With r²SCAN+SOC, we obtain for free holes in Sr$_{6}$ZrO$_{8}$ (space group Fm-3m) a Seebeck coefficient α for a doping density of 1e+18/cm³ at 300 K of 771 μV/K, a Seebeck coefficient α for a doping density of 1e+19/cm³ at 300 K of 572 μV/K, a Seebeck coefficient α for a doping density of 1e+20/cm³ at 300 K of 375 μV/K and a Seebeck coefficient α for a doping density of 1e+21/cm³ at 300 K of 182 μV/K.
Calculations on holes in C8H5N4NaO4 (space group P-1) with r²SCAN+SOC (remark: The holes are so heavy that they may hop rather than move in bands, which the calculation assumes) yield a Seebeck coefficient α for a doping density of 1e+18/cm³ at 300 K of 773 μV/K, a Seebeck coefficient α for a doping density of 1e+19/cm³ at 300 K of 574 μV/K, a Seebeck coefficient α for a doping density of 1e+20/cm³ at 300 K of 376 μV/K and a Seebeck coefficient α for a doping density of 1e+21/cm³ at 300 K of 178 μV/K.
Calculations on electrons as charge carriers in xenotime-type ScAsO$_{4}$ with r²SCAN+SOC yield a Seebeck coefficient α for a doping density of 1e+18/cm³ at 300 K of -423 μV/K, a Seebeck coefficient α for a doping density of 1e+19/cm³ at 300 K of -231 μV/K, a Seebeck coefficient α for a doping density of 1e+20/cm³ at 300 K of -84 μV/K and a Seebeck coefficient α for a doping density of 1e+21/cm³ at 300 K of -43 μV/K.
Calculations on electrons as charge carriers in Sr$_{2}$SnO$_{2}$Se$_{2}$ (space group C2/m) with r²SCAN+SOC yield a Seebeck coefficient α for a doping density of 1e+18/cm³ at 300 K of -618 μV/K, a Seebeck coefficient α for a doping density of 1e+19/cm³ at 300 K of -422 μV/K, a Seebeck coefficient α for a doping density of 1e+20/cm³ at 300 K of -241 μV/K and a Seebeck coefficient α for a doping density of 1e+21/cm³ at 300 K of -83 μV/K.
With HSE06+SOC, we obtain for free holes in ZnSnSbAs (space group R3m) a Seebeck coefficient α for a doping density of 1e+18/cm³ at 300 K of 272 μV/K, a Seebeck coefficient α for a doping density of 1e+19/cm³ at 300 K of 124 μV/K and a Seebeck coefficient α for a doping density of 1e+20/cm³ at 300 K of 68 μV/K.
With HSE06+SOC, we obtain for free holes in Cs$_{2}$PSe$_{5}$ (space group P-1) a Seebeck coefficient α for a doping density of 1e+18/cm³ at 300 K of 616 μV/K, a Seebeck coefficient α for a doping density of 1e+19/cm³ at 300 K of 418 μV/K, a Seebeck coefficient α for a doping density of 1e+20/cm³ at 300 K of 221 μV/K and a Seebeck coefficient α for a doping density of 1e+21/cm³ at 300 K of 44 μV/K.
With HSE06+SOC, we obtain for free holes in Ba$_{2}$SnSbP (space group P2$_{1}$/m) a Seebeck coefficient α for a doping density of 1e+18/cm³ at 300 K of 415 μV/K, a Seebeck coefficient α for a doping density of 1e+19/cm³ at 300 K of 322 μV/K, a Seebeck coefficient α for a doping density of 1e+20/cm³ at 300 K of 136 μV/K and a Seebeck coefficient α for a doping density of 1e+21/cm³ at 300 K of 15 μV/K.
With HSE06+SOC, we obtain for electrons in InGa2N3 (space group Cmc21) a Seebeck coefficient α for a doping density of 1e+18/cm³ at 300 K of -265 μV/K, a Seebeck coefficient α for a doping density of 1e+19/cm³ at 300 K of -101 μV/K and a Seebeck coefficient α for a doping density of 1e+20/cm³ at 300 K of -26 μV/K.